Computed values

transition-state theory on r2SCAN+rVV10 gives the reaction [C2H3O2]* + Ru(EtCp)(NC4H4) → EtCp* + [C2H3O2]Ru(NC4H4)* (Ru(EtCp)(NC4H4) = (ethylcyclopentadienyl)(pyrrolyl)ruthenium) at a full inhibitor layer of acetic acid (bound by AcOH → C2H3O2* + ½ H2; 7.6 per nm²), less one molecule per cell, on Ru(0001) (clean surface) (1.57 nm² cell, gas at 10 Pa) (remark: not checked against measurements; from a constrained structure, not a true saddle; the final products' energy is unknown; with estimated vibrations) a common logarithm of the net per-site reaction rate in s⁻¹ at 150 °C, competition from other reactions ignored of -52.1, a common logarithm of the net per-site reaction rate in s⁻¹ at 250 °C, competition from other reactions ignored of -42.4 and a common logarithm of the net per-site reaction rate in s⁻¹ at 350 °C, competition from other reactions ignored of -35.7. transition-state theory on rev-vdW-DF2//r2SCAN+rVV10 predicts that the reaction MoO2Cl2 → MoO2Cl* + Cl* at a full inhibitor layer of bis(dimethylamino)dimethylsilane (bound by SiMe2(NMe2)2 → SiC6H17N2* + ½ H2; 2.0 per nm²) on bare Mo(110) (1.54 nm² cell, gas at 10 Pa) (remark: not checked against measurements; from a constrained structure, not a true saddle; the adsorbed precursor is ionized, so this holds only at about one per cell; the inhibitors move aside, over an unknown barrier; the top may be a constrained point on the way into the layer; with estimated vibrations) has a common logarithm of the net per-site reaction rate in s⁻¹ at 250 °C, competition from other reactions ignored of 4.2, a common logarithm of the net per-site reaction rate in s⁻¹ at 400 °C, competition from other reactions ignored of 4.1 and a common logarithm of the net per-site reaction rate in s⁻¹ at 550 °C, competition from other reactions ignored of 3.9. transition-state theory on r2SCAN+rVV10 gives the reaction O-H* + Ru(chd)(CO)3 → O-Ru(CO)3(chd·H)* (Ru(chd)(CO)3 = tricarbonyl(1,3-cyclohexadiene)ruthenium) on OH-terminated amorphous SiO$_2$ (4.1 OH nm⁻²) (1.45 nm² cell, gas at 10 Pa) (remark: this method missed its lab check on sticking probabilities; an approximate top, which may be no true saddle; one patch of a glass that a learned potential made; the product can fall back, so it assumes a further step that takes 1 s; the slab has a lower form) a common logarithm of the net per-site reaction rate in s⁻¹ at 150 °C, competition from other reactions ignored of -8.2, a common logarithm of the net per-site reaction rate in s⁻¹ at 250 °C, competition from other reactions ignored of -9.6, a common logarithm of the net per-site reaction rate in s⁻¹ at 350 °C, competition from other reactions ignored of -10.5 and a common logarithm of the net per-site reaction rate in s⁻¹ at 450 °C, competition from other reactions ignored of -11.2. transition-state theory on ωB97M-V//r2SCAN+rVV10 predicts that the reaction N-[C3H7Cl2Si]* + Hf(NMe2)4 → N-Hf(NMe2)3* + [C3H7Cl2Si]NMe2 (Hf(NMe2)4 = tetrakis(dimethylamido)hafnium) at a full inhibitor layer of trichloro(propyl)silane (bound by Si(nPr)Cl3 + H* → SiC3H7Cl2* + HCl; 2.6 per nm²) on amorphous Si$_3$N$_4$ surface with 4.3 NH$_2$ nm⁻² and 4.3 NH nm⁻² (1.16 nm² cell, gas at 10 Pa) (remark: not checked against measurements; from a constrained structure, not a true saddle; its edge-sharing tetrahedra may be unusually reactive; one patch of a glass that a learned potential made; the final products' energy is unknown; the slab has a lower form; with estimated vibrations) has a common logarithm of the net per-site reaction rate in s⁻¹ at 150 °C, competition from other reactions ignored of -62.5, a common logarithm of the net per-site reaction rate in s⁻¹ at 250 °C, competition from other reactions ignored of -51.8 and a common logarithm of the net per-site reaction rate in s⁻¹ at 350 °C, competition from other reactions ignored of -44.6. transition-state theory on r2SCAN+rVV10 gives the reaction O-H* + Hf(NMe2)4 → O-Hf(NMe2)3* + HNMe2 (Hf(NMe2)4 = tetrakis(dimethylamido)hafnium) at a full inhibitor layer of acetylacetone (enol) (bound by Hacac + OH* → C5H7O2* + H2O; 2.0 per nm²), less one molecule per cell, on amorphous TiO2 with 4.1 OH per nm² (1.46 nm² cell, gas at 10 Pa) (remark: not checked against measurements; one patch of a glass that a learned potential made; with estimated vibrations) a common logarithm of the net per-site reaction rate in s⁻¹ at 150 °C, competition from other reactions ignored of 4.1, a common logarithm of the net per-site reaction rate in s⁻¹ at 250 °C, competition from other reactions ignored of 4.0 and a common logarithm of the net per-site reaction rate in s⁻¹ at 350 °C, competition from other reactions ignored of 2.7. transition-state theory on r2SCAN+rVV10 predicts that the reaction Ru(tmm)(CO)3 → Ru(tmm)(CO)2* + CO* (Ru(tmm)(CO)3 = tricarbonyl(trimethylenemethane)ruthenium) at a full inhibitor layer of pyridine (bound by pyridine → C5H4N* + ½ H2; 4.7 per nm²), less one molecule per cell, on Cu(111) (clean surface) (1.48 nm² cell, gas at 10 Pa) (remark: not checked against measurements; an unconfirmed saddle; the inhibitors move aside, over an unknown barrier; the product can fall back, so it assumes a further step that takes 1 s; with estimated vibrations) has a common logarithm of the net per-site reaction rate in s⁻¹ at 150 °C, competition from other reactions ignored of -21.8, a common logarithm of the net per-site reaction rate in s⁻¹ at 250 °C, competition from other reactions ignored of -20.2 and a common logarithm of the net per-site reaction rate in s⁻¹ at 350 °C, competition from other reactions ignored of -19.0. transition-state theory on r2SCAN+rVV10 gives the reaction [C6H13S]* + MoCl5 → Cl* + [C6H13S]MoCl4 at a full inhibitor layer of hexanethiol (bound by HexSH + OH* → C6H13S* + H2O; 4.5 per nm²), less one molecule per cell, on OH-terminated amorphous Al$_2$O$_3$ (7.2 OH nm⁻²) (1.11 nm² cell, gas at 10 Pa) (remark: not checked against measurements; a higher saddle may lie on the way; from a constrained structure, not a true saddle; in the adsorbed product the ligand only bridges to the surface; one patch of a glass that a learned potential made; the products lie above the transition state; the separated products may be too high; the slab has a lower form; the top may be a constrained point on the way into the layer; with estimated vibrations) a common logarithm of the net per-site reaction rate in s⁻¹ at 250 °C, competition from other reactions ignored of 3.1, a common logarithm of the net per-site reaction rate in s⁻¹ at 400 °C, competition from other reactions ignored of 1.9 and a common logarithm of the net per-site reaction rate in s⁻¹ at 550 °C, competition from other reactions ignored of 1.2. transition-state theory on r2SCAN+rVV10 gives the reaction MoCl5 → MoCl4* + Cl* at a full inhibitor layer of ethanol (bound by EtOH + OH* → C2H5O* + H2O; 5.9 per nm²), less one molecule per cell, on OH-terminated amorphous HfO$_2$ (6.7 OH nm⁻²) (1.19 nm² cell, gas at 10 Pa) (remark: not checked against measurements; in the adsorbed product the ligand only bridges to the surface; its electronic state is in doubt; one patch of a glass that a learned potential made; other bonds change too; the product can fall back, so it assumes a further step that takes 1 s; with estimated vibrations) a common logarithm of the net per-site reaction rate in s⁻¹ at 250 °C, competition from other reactions ignored of -13.1, a common logarithm of the net per-site reaction rate in s⁻¹ at 400 °C, competition from other reactions ignored of -10.7 and a common logarithm of the net per-site reaction rate in s⁻¹ at 550 °C, competition from other reactions ignored of -10.4. transition-state theory on optB88-vdW//r2SCAN+rVV10 gives the reaction HfI4 → HfI3* + I* at a full inhibitor layer of acetic acid (bound by AcOH → C2H3O2* + ½ H2; 7.4 per nm²), less one molecule per cell, on W(110) (clean surface) (1.48 nm² cell, gas at 10 Pa) (remark: not checked against measurements; the inhibitors move aside, over an unknown barrier; the product can fall back, so it assumes a further step that takes 1 s; with estimated vibrations) a common logarithm of the net per-site reaction rate in s⁻¹ at 150 °C, competition from other reactions ignored of -26.3, a common logarithm of the net per-site reaction rate in s⁻¹ at 250 °C, competition from other reactions ignored of -24.0 and a common logarithm of the net per-site reaction rate in s⁻¹ at 350 °C, competition from other reactions ignored of -22.4.